| Compound | Space group | System | Method | Result |
|---|---|---|---|---|
| Ge1 Sc6 Te5 | C2/m | - | DFT (r2SCAN) | Debye characteristic temperature from elastic data 297.1 K |
| TiNb2N3 | P-6m2 | P substituting for N (next to 6 Nb), 1 in 12 | hybrid DFT (HSE06) | energy of substitution 3.08 eV |
| cubic DyH2 | - | (110) facet, film 3.7 angstroms in thickness | DFT (PBEsol) | net magnetization 1.65 μB per atom |
| Ca1 Cu2 S4 Si1 | I-42m | neutral Va_Ca, supercell size: 32 atoms, reference: pure elements | DFT (r2SCAN) | formation enthalpy 4.99 eV |
| Li6NCl3 | P-3m1 | (11-20) surface, 5.4 Å film | DFT (PBEsol) | VBM depth below vacuum 3.23 eV |
| Au1 F12 Sb2 | P-1 | neutral Cu_i, 30-atom simulation cell | DFT-LDA | near-Fermi-level density of states (DOS, window half-width ≈ 0.4 eV) 0.211 states/eV per atom; spin polarization near the Fermi level -37.13 %; total magnetization of the cell 0.990 μB; largest single-site spin moment (m_max) 0.362 μB |
| Ba1 O6 Sc2 Sr2 | I4/mmm | - | SevenNet-l3i5 (machine-learned potential) | minimum optical phonon frequency ω_min at the Γ point (imaginary modes negative) 49.82 cm-1 |
| Hf2CuSi4 | Cmcm | - | HISS | calculated VBM–CBM gap 0.00 eV |